| Compound | Space group | Functional | Volume [Å³ per atom] |
|---|---|---|---|
| strontium scandium hafnium oxide (SrSc2HfO6) | Imm2, #44 | PBEsol | 12 |